{"compound": "orthorhombic CuInGaPSe2", "space_group": "Imm2", "method": "r2SCAN+rVV10", "ρ_calc [g/cm3]": 5.31, "energy relative to competing phases [meV per atom]": 38, "E_coh [eV atom⁻¹]": 3.62}
{"compound": "rhombohedral NiGe2O5", "space_group": "R3", "method": "r2SCAN+U", "ρ_calc [g/cm3]": 4.98, "energy relative to competing phases [meV per atom]": 87}
{"compound": "rhombohedral AlSiTe", "space_group": "R-3m", "method": "r2SCAN+rVV10", "ρ_calc [g/cm3]": 3.73, "energy relative to competing phases [meV per atom]": 0, "E_coh [eV atom⁻¹]": 3.98}
{"compound": "La2CuSbSe5", "space_group": "Ima2", "method": "r2SCAN+rVV10", "ρ_calc [g/cm3]": 6.56, "E_coh [eV atom⁻¹]": 4.62}
{"compound": "orthorhombic GeB3", "space_group": "Imma", "method": "r²SCAN", "ρ_calc [g/cm3]": 4.10, "energy relative to competing phases [meV per atom]": -15, "E_coh [eV atom⁻¹]": 5.63}
{"compound": "tetragonal Hg3Zn3Se2S4", "space_group": "P-4m2", "method": "r²SCAN", "ρ_calc [g/cm3]": 6.34, "energy relative to competing phases [meV per atom]": 60, "E_coh [eV atom⁻¹]": 2.45}
{"compound": "orthorhombic BaMg2Te3", "space_group": "Cmcm", "method": "r²SCAN", "ρ_calc [g/cm3]": 4.87, "E_coh [eV atom⁻¹]": 3.40}
{"compound": "CuBe2BS4", "space_group": "I-42m", "method": "r²SCAN", "ρ_calc [g/cm3]": 3.21, "energy relative to competing phases [meV per atom]": 0, "E_coh [eV atom⁻¹]": 4.52}
{"compound": "hexagonal In3BO3", "space_group": "P63/m", "method": "r2SCAN+rVV10", "ρ_calc [g/cm3]": 6.13, "energy relative to competing phases [meV per atom]": 156, "E_coh [eV atom⁻¹]": 4.77, "electronic density of states at the Fermi level N(E_F) [per eV per atom]": 0.17}
{"compound": "orthorhombic CuNiO2", "space_group": "Cmmm", "method": "r2SCAN+U", "ρ_calc [g/cm3]": 6.85, "energy relative to competing phases [meV per atom]": 106}
{"compound": "Heusler ScPt2Sn", "method": "r²SCAN", "ρ_calc [g/cm3]": 12.97, "energy relative to competing phases [meV per atom]": 97, "E_coh [eV atom⁻¹]": 5.57, "electronic density of states at the Fermi level N(E_F) [per eV per atom]": 0.47}
{"compound": "zircon-type LuVO4", "space_group": "I41/amd", "observed": "density = 6.23 g/cm³ (zircon type)", "method": "r²SCAN", "ρ_calc [g/cm3]": 6.30, "energy relative to competing phases [meV per atom]": -195, "E_coh [eV atom⁻¹]": 6.64}
{"compound": "orthorhombic PtSiS", "space_group": "Pmn21", "method": "r2SCAN+rVV10", "ρ_calc [g/cm3]": 8.48, "E_coh [eV atom⁻¹]": 5.46}
{"compound": "BiO2", "space_group": "C2/c", "method": "r2SCAN+rVV10", "ρ_calc [g/cm3]": 9.54, "energy relative to competing phases [meV per atom]": -13, "E_coh [eV atom⁻¹]": 3.92}
{"compound": "tetragonal PtAu3", "space_group": "I4/mmm", "method": "r²SCAN", "ρ_calc [g/cm3]": 19.30, "energy relative to competing phases [meV per atom]": 28, "E_coh [eV atom⁻¹]": 3.96, "electronic density of states at the Fermi level N(E_F) [per eV per atom]": 0.28}
{"compound": "ScNb5Cu3", "space_group": "P4/nmm", "method": "r²SCAN", "ρ_calc [g/cm3]": 7.92, "energy relative to competing phases [meV per atom]": 34, "E_coh [eV atom⁻¹]": 5.37, "electronic density of states at the Fermi level N(E_F) [per eV per atom]": 0.84}